When InGaAl2Bi3As (Pmm2, orthorhombic) is calculated with r²SCAN, the G is 25 GPa and the elastic modulus is 64 GPa.
We ran r²SCAN on CeHf7O16 (cerium hafnium oxide) (P-1, triclinic) and found that its G is 85 GPa and its elastic modulus is 224 GPa.
When Cu3ScIn2O6 (copper scandium indium oxide) (P6_3/mcm, hexagonal) is calculated with r2SCAN+U, the G is 39 GPa and the elastic modulus is 108 GPa.
We ran r²SCAN on yttrium fluorosulfide (YSF) (P-6m2, hexagonal) and found that its G is 50 GPa and its elastic modulus is 131 GPa.
When VNiB3 (vanadium nickel boride) (Cmcm, orthorhombic) is calculated with r²SCAN, the G is 186 GPa and the elastic modulus is 460 GPa.
When Zr4N3Cl2 (P-3m1) is calculated with r2SCAN+D4, the G is 46 GPa and the elastic modulus is 116 GPa.
When TiSi2 (C49, Cmcm) is measured, the Young's modulus is 142 GPa (film, wafer curvature). When TiSi2 (Fddd) is measured, the shear modulus is 115 GPa. We ran r²SCAN on C49-titanium disilicide and found that its G is 116 GPa and its elastic modulus is 270 GPa.
When CuBe2AlO4 (copper beryllium aluminum oxide) (P-3m1, trigonal) is calculated with r²SCAN, the G is 119 GPa and the elastic modulus is 300 GPa.